DFT results

formula & space group & theory & reflectivity for light of wavelength 450 nm [%] & reflectivity for light of wavelength 550 nm [%] & reflectivity for light of wavelength 633 nm [%] & reflectivity for light of wavelength 650 nm [%] \\
\hline
Ga$_{2}$Ag$_{2}$Mg$_{2}$Ba & R$\bar{3}$m, #166 & r²SCAN & 45 & 38 & 53 & 56 \\
Al$_{10}$Fe$_{2}$Sc & Cmcm, #63 & r²SCAN & 58 & 58 & 59 & 60 \\
erbium trialuminide (ErAl$_{3}$) & R$\bar{3}$m, #166 & r²SCAN & 61 & 61 & 62 & 62 \\
GaZn$_{3}$Pt$_{4}$Ba$_{2}$ & P$\bar{4}$m2, #115 & r²SCAN & 45 & 57 & 63 & 64 \\
ordered Ta$_{0.5}$Nb$_{2.5}$Sn & P$\bar{4}$m2, #115 & r²SCAN & 53 & 55 & 56 & 57 \\
ZnIrRhHf & F$\bar{4}$3m, #216 & r²SCAN & 44 & 42 & 59 & 60 \\
LaCuAg2 & C2/c & r²SCAN & 45 & 50 & 53 & 52 \\
Sr2LaSe3 & P-3m1 & r²SCAN+rVV10 & 13 & 7 & 16 & 17 \\
ordered In$_{0.5}$Ga$_{0.5}$S & I4/mcm, #140 & r²SCAN & 28 & 26 & 27 & 28 \\
SbP2 & C2/m & r²SCAN+rVV10 & 41 & 44 & 45 & 46 \\
Ag8In & I4/mmm & r²SCAN & 68 & 90 & 93 & 94 \\
Au$_{3}$Pd$_{4}$Mg$_{2}$ & C2/m, #12 & r²SCAN & 53 & 57 & 61 & 61 \\
GaRh$_{4}$Y$_{4}$ & C2/m, #12 & r²SCAN & 51 & 51 & 53 & 54 \\
W$_{3}$Nb$_{2}$Ta$_{3}$ & Immm, #71 & r²SCAN & 53 & 54 & 57 & 57 \\
Cu$_{4}$MgSc$_{2}$Y & R$\bar{3}$m, #166 & r²SCAN & 41 & 49 & 56 & 58 \\
Ga$_{2}$Ni$_{4}$Y$_{2}$La & C2/m, #12 & r²SCAN & 51 & 54 & 56 & 56 \\